Simulation summary

Ni2PtAg5 in Cmmm was studied in SevenNet-l3i5 (machine-learned potential), where its incompressibility equals 141 GPa.
Within r²SCAN, a neutral vacant cobalt site (Va_Co) in MgCoNi2N in P4/mmm (cell size N_atoms = 30) is found to have an average DOS within approximately ±0.4 eV of the Fermi level of 0.530 states/eV per atom, a spin polarisation in the vicinity of the Fermi level of -18.96 %, a net spin magnetisation per cell of 9.023 μ_B and a maximum local spin moment of 1.530 μ_B.
A neutral aluminum antisite on the niobium site (Al_Nb) in Nb2V3Al in R-3m (24 atoms per supercell, pure elements as reference) was studied in r²SCAN, where its defect formation energy equals 0.36 eV.
Within PBEsol+DMFT, a scandium-for-platinum substitution (Sc_Pt) in L12 TiPt3 in Pm-3m (16.7% Sc-doped) is found to have a largest long-lived d-shell local moment in the paramagnetic state of 0.297 μ_B and a max. d-shell μ_inst of 1.615 μ_B.
Hf substituting for Ti (site 2 of 3) in Ti3TaAl2C2 in P3m1 (1 in 12) was studied in r²SCAN, where its lattice parameter along the a axis equals 3.067 angstrom, its c-axis lattice parameter equals 13.84 angstrom, its average distance from the dopant site to its 3 nearest neighbors equals 2.204 angstrom and its ΔV/V (per-atom volumes) equals 1.215 %.
The (001) surface of LaPdIn2 in Cmcm (14.9 Å film) was studied in SevenNet-0 (machine-learned potential), where its surface energy γ equals 0.73 J m⁻².
Within r²SCAN, a 2D form of MoVSe2Te2 in Pm (3L) (remark: doubtful) is found to have a work function of 5.64 eV.
Ca2V3O8 in C2/m was studied in PET-OMat-S (machine-learned potential), where its cell volume per atom equals 12.6 Å³ per atom.